Computed values

With RPBE on rescaled rev-vdW-DF2 geometries, we obtain for the Sn_Mo defect 5.0 Å beneath the Si-terminated surface of tetragonal MoSi2(112) (remark: the same calculation in rev-vdW-DF2 missed its lab check on pure metals) an energy to substitute tin for molybdenum, with solid α-tin and solid molybdenum as reservoirs of 4.97 eV. With DFT (r2SCAN), we obtain for tetragonal ZrO2 (P42/nmc) with cation sites 12.5% occupied by Ta and 3.12% vacant as charge compensation (zero external stress, random alloy modelled by one Zr27Ta4O64 SQS) (remark: the same calculation in r2SCAN+rVV10 missed its lab check; the tetragonal cell is distorted, and is tetragonal only on average) a mean static relative permittivity at constant strain of 41.1, a smallest principal component of the clamped static dielectric tensor of 22.8, an intermediate principal static dielectric constant (strain-clamped) of 43.3 and a largest eigenvalue of the static dielectric tensor at fixed strain of 57.1. Calculations on triethylaluminium adsorbed on a full inhibitor layer of (dimethylamino)trimethylsilane (bound by SiMe3(NMe2) → SiC5H14N* + ½ H2; 2.0 per nm²) on clean tungsten (110) surface (1.48 nm² supercell) with transition-state theory on rev-vdW-DF2//r2SCAN+rVV10 (remark: not checked against measurements; with estimated vibrations) yield a lg(k_des/s⁻¹), molecular desorption, T = 150 °C of 12.0. With transition-state theory on optB88-vdW//r2SCAN+rVV10, we obtain for the reaction MoCl5 → MoCl4* + Cl* at a full inhibitor layer of (dimethylamino)trimethylsilane (bound by SiMe3(NMe2) + H* → SiC3H9* + C2H7N; 2.5 per nm²) on a-HfO2 with a surface OH coverage of 6.7 per nm² (1.19 nm² supercell, gas pressure 10 Pa) (remark: not checked against measurements; one patch of a glass that a learned potential made; with estimated vibrations) a log10 of the rate constant from the adsorbed state in s⁻¹ at 400 °C of 1.5. With rev-vdW-DF2, we obtain for the reaction SiBr3N(CH3)2* → SiBr2N(CH3)2* + Br* on Si-terminated C49-TiSi2(021) (axes a < c < b) a silicon-bromine distance in the activated complex (bond being broken) of 2.54 Å, a magnitude of the TS imaginary frequency with the slab atoms held fixed of 63 cm^-1, a net adsorbate charge at the transition state from Bader analysis of -0.46 e and a ΔZPE‡ (forward) of -0.02 eV. Calculations on interstitial O near the interface of Al2O3 on GaN(0001) (3.1 Å into the amorphous Al2O3 from interface 1, the Ga face, (0001), of GaN against Al2O3, bonded to 2 Al + 1 O at charge 0, bonded to 3 Al at charge -2) with TASK (remark: one site in one model; a metastable level in HSE06; the same calculation in HSE06 missed its lab check) yield an E(0/-1) − E_V, with E_V of GaN of 0.44 eV and an E(-1/-2) − E_V, with E_V of GaN of 0.15 eV. With DFT (r2SCAN), we obtain for an O vacancy in amorphous In-Ga-Zn oxide (In:Ga:Zn = 1:4:1) (174-atom sample no. 7) (remark: a learned potential made the glass; not checked against measurements) a long-range diffusion barrier relative to the most stable site, q = +2 of 1.62 eV. Calculations on interstitial F next to interstitial F in InGaZnO4 (P2/m) (Ga and Zn ordered in rows, charge -1, spin 1/2, about Cs symmetry, nucleus: Ga with 1 F at 1.89 Å and 5 O at 1.91 to 2.11 Å, 1.91 Å from the atom with the most spin, mean of 2 alike) with hybrid DFT (HSE06) (remark: this charge is never the stable one; the isotropic part lacks core polarization) yield a gallium-69 hyperfine parameter along the principal axis of weakest coupling of -70.1 MHz, a ⁶⁹Ga A-tensor eigenvalue of intermediate magnitude of -70.6 MHz and a ⁶⁹Ga principal hyperfine coupling constant (largest in magnitude) of -71.2 MHz.